Calculated properties

O–Cl pair (neutral atoms, isolated), lowest electronic state found, relative to the separate atoms by scalar-relativistic r2SCAN (remark: not checked against measurements) => interaction energy at a separation of 0.35 Å 907.5 eV, interaction energy at a separation of 0.4 Å 651.2 eV, interaction energy at a separation of 0.45 Å 484.7 eV, interaction energy at a separation of 0.5 Å 371.9 eV, interaction energy at a separation of 0.6 Å 224.6 eV, interaction energy at a separation of 0.7 Å 126.3 eV
an isolated pair of neutral O and W atoms, lowest electronic state found, relative to the separate atoms by scalar-relativistic ωB97M-V (remark: not checked against measurements) => interaction energy at a separation of 0.2 Å 9270.8 eV, interaction energy at a separation of 0.25 Å 5674.6 eV, interaction energy at a separation of 0.3 Å 3682.0 eV, interaction energy at a separation of 0.35 Å 2454.5 eV, interaction energy at a separation of 0.4 Å 1685.7 eV, interaction energy at a separation of 0.45 Å 1194.0 eV